{"compound": "orthorhombic Mg6GeO8", "space_group": "#63", "method": "HSE06 hybrid DFT", "net magnetic moment μ [μ_B/atom]": 0.00}
{"compound": "rhombohedral Ag7Mo4O16", "space_group": "#166", "method": "r2SCAN meta-GGA", "remark": "the magnetic order is undecided", "net magnetic moment μ [μ_B/atom]": 0.03}
{"compound": "triclinic HfGeO4 (hafnium germanate)", "space_group": "#1", "method": "r2SCAN meta-GGA", "net magnetic moment μ [μ_B/atom]": 0.00}
{"compound": "rhombohedral NpHO", "space_group": "#166", "method": "r2SCAN meta-GGA", "net magnetic moment μ [μ_B/atom]": 0.00}
{"compound": "Nb5CoGa2", "space_group": "I4/mcm", "method": "r2SCAN meta-GGA", "net magnetic moment μ [μ_B/atom]": 0.00}
{"compound": "chalcopyrite zinc tin nitride", "method": "r2SCAN meta-GGA", "net magnetic moment μ [μ_B/atom]": 0.00}
{"compound": "Pr2NiSn6", "space_group": "Cmmm", "method": "r2SCAN meta-GGA", "remark": "4f moments left out", "net magnetic moment μ [μ_B/atom]": 0.00}
{"compound": "trigonal LiTi17Ta3C14O10", "space_group": "#164", "method": "r2SCAN meta-GGA", "net magnetic moment μ [μ_B/atom]": 0.00}